According to PET-OMat-S (machine-learned potential), Cd6S3Se2Te [Cm, monoclinic] (+0.5% uniaxial strain along [100]) has a total energy per atom referenced to zero strain of 0.096 meV/atom and an axial stress under uniaxial loading (tensile positive) of 0.223 GPa. At the rigid-ion Morse (force field) level, Sr3ZrTi2O9 [P4/mmm, tetragonal] (+0.8% biaxial strain in the (001) plane) shows a total energy per atom referenced to zero strain of 1.699 meV/atom and an average in-plane stress (tensile positive) of 2.586 GPa. At the PBE level, Sc3InAl2N6 [P4mm, tetragonal] (+0.8% biaxial strain in the (001) plane) shows a total energy per atom referenced to zero strain of 1.446 meV/atom and an average in-plane stress (tensile positive) of 2.615 GPa. At the PBEsol level, In2PAs [P-4m2] (+1% biaxial strain in the (001) plane) shows a total energy per atom referenced to zero strain of 1.113 meV/atom and an average in-plane stress (tensile positive) of 0.769 GPa. According to SevenNet-0 (machine-learned potential), Ta2AsP [P-6m2] (+3% uniaxial strain along [11-20], other dimensions held) has a total energy per atom referenced to zero strain of 10.20 meV/atom and an axial stress under uniaxial loading (tensile positive) of 6.241 GPa. At the PBEsol level, BaSr2Ti3O9 [P4/mmm, tetragonal] (-0.8% biaxial strain in the (001) plane) shows a total energy per atom referenced to zero strain of 2.003 meV/atom and an average in-plane stress (tensile positive) of -3.193 GPa. According to PBEsol, BaSrZrTiO6 [Pmm2, orthorhombic] (-2.4% uniaxial strain along [001], other dimensions held) has a total energy per atom referenced to zero strain of 7.790 meV/atom and an axial stress under uniaxial loading (tensile positive) of -7.816 GPa. According to r2SCAN, Ag2CuSn [P21/m, monoclinic] (+2% biaxial strain in the (001) plane) (remark: doubtful) has a total energy per atom referenced to zero strain of 2.845 meV/atom. At the PBE level, Cs2Pt3S2Se2 [Fmm2, orthorhombic] (-1% biaxial strain in the (001) plane) shows a total energy per atom referenced to zero strain of 1.479 meV/atom and an average in-plane stress (tensile positive) of -0.770 GPa. According to r2SCAN+D3(BJ), W2Mo2S5Se3 [P3m1, trigonal] (+3.6% biaxial strain in the (0001) plane, other dimensions held) has a total energy per atom referenced to zero strain of 39.42 meV/atom and an average in-plane stress (tensile positive) of 8.625 GPa. According to MACE-MPA-0 (machine-learned potential), Pd2HgAg [C2/m, monoclinic] (+2% biaxial strain in the (010) plane) has a total energy per atom referenced to zero strain of 6.796 meV/atom and an average in-plane stress (tensile positive) of 3.134 GPa. According to PET-OMat-S (machine-learned potential), CoAl [C2/m, monoclinic] (+2% biaxial strain in the (010) plane, other dimensions held) has a total energy per atom referenced to zero strain of 9.917 meV/atom and an average in-plane stress (tensile positive) of 6.224 GPa. According to PBEsol, PbSi3Ge4 [P3m1, trigonal] (-4.5% biaxial strain in the (0001) plane, other dimensions held) (remark: doubtful) has a total energy per atom referenced to zero strain of 53.25 meV/atom. At the CHGNet 0.3.0 (machine-learned potential) level, K5AuAs2 [P63/mmc] (+1.6% biaxial strain in the (10-10) plane) shows a total energy per atom referenced to zero strain of 1.155 meV/atom and an average in-plane stress (tensile positive) of 0.315 GPa. At the MACE-MPA-0 (machine-learned potential) level, InGaN2 [P3m1] (-4.5% uniaxial strain along [1-100]) shows a total energy per atom referenced to zero strain of 14.36 meV/atom and an axial stress under uniaxial loading (tensile positive) of -7.452 GPa. At the SevenNet-0 (machine-learned potential) level, AgSn3 [Pm-3m, cubic] (+3% shear strain between [001] and [110]) shows a total energy per atom referenced to zero strain of 0.056 meV/atom and a shear stress of 0.025 GPa. At the GFN1-xTB (tight binding) level, W2Mo2SeS7 [Cm, monoclinic] (+3% biaxial strain in the (100) plane) shows a total energy per atom referenced to zero strain of 19.36 meV/atom and an average in-plane stress (tensile positive) of 5.629 GPa. At the MACE-MPA-0 (machine-learned potential) level, Be10ZnCdO12 [P1, triclinic] (+3% biaxial strain in the (010) plane, other dimensions held) shows a total energy per atom referenced to zero strain of 17.73 meV/atom and an average in-plane stress (tensile positive) of 10.84 GPa. At the SevenNet-0 (machine-learned potential) level, Sr6SiGeO2 [Pmma, orthorhombic] (+2.4% biaxial strain in the (001) plane) shows a total energy per atom referenced to zero strain of 6.330 meV/atom and an average in-plane stress (tensile positive) of 1.557 GPa. At the PBEsol level, SnSi6C7 [R3m] (+3% uniaxial strain along [1-100]) shows a total energy per atom referenced to zero strain of 12.22 meV/atom and an axial stress under uniaxial loading (tensile positive) of 11.74 GPa. According to PBEsol, TaNbP2 [Imm2, orthorhombic] (-1% biaxial strain in the (010) plane) has a total energy per atom referenced to zero strain of 3.586 meV/atom and an average in-plane stress (tensile positive) of -3.474 GPa. According to GFN1-xTB (tight binding), SnSi3C4 [P-43m, cubic] (-0.5% biaxial strain in the (111) plane) has a total energy per atom referenced to zero strain of 0.797 meV/atom and an average in-plane stress (tensile positive) of -2.232 GPa. At the revPBE level, w-BN [P63mc] (+0.8% biaxial strain in the (10-10) plane) shows a total energy per atom referenced to zero strain of 2.429 meV/atom and an average in-plane stress (tensile positive) of 7.937 GPa. According to r2SCAN+D3(BJ), NaBiS2 [R-3m, rhombohedral] (+0.8% biaxial strain in the (0001) plane) has a total energy per atom referenced to zero strain of 0.856 meV/atom and an average in-plane stress (tensile positive) of 0.818 GPa.